DFT results

r2SCAN+D3(BJ) predicts that monoclinic Sb8S6Te5Se (Pm, monoclinic) has a computed E_gap of 0.56 eV. HSE06@PBE gives the (010) surface of monoclinic InGaAl2P4 (Cm, monoclinic) (slab thickness = 9.9 Å) an ionization potential (IP) of 5.94 eV. PBE predicts that the (100) surface of orthorhombic SrSbBr (Fdd2, orthorhombic) (slab thickness = 6.2 Å) (remark: doubtful: it includes the strain energy of another functional's geometry) has a surface formation energy of -0.35 J/m^2. revPBE+D3(BJ) gives monoclinic Si3Ge3N8 (Pm, monoclinic) a mixing energy relative to Si3N4 and Ge3N4 in the P63/m structure of 16.05 meV atom⁻¹. EAM (force field) predicts that the (100) surface of D022 TaPd3 (I4/mmm) (5.9 Å film) has a surface formation energy of 1.62 J/m^2. LDA gives Cl_Ge^{0} in tetragonal Zr2Ge2PCl (P4mm, tetragonal) (24-site supercell, all Δμ = 0 relative to the elemental phases) (remark: doubtful: it includes the strain energy of another functional's geometry) a formation energy E_f of 0.51 eV. PBE predicts that the (0001) surface of dhcp cobalt (P6_3/mmc, hexagonal) (slab thickness = 10.1 Å) has a surface formation energy of 2.09 J/m^2. In the lab, Co (Fm-3m) shows a mean surface energy of 2.282 J/m² (high temperature, near melting point). PBE predicts that the (10-10) surface of hexagonal Ba3NBi (P6_3/mmc, hexagonal) (slab thickness = 6.7 Å) has an electron affinity χ of 2.66 eV.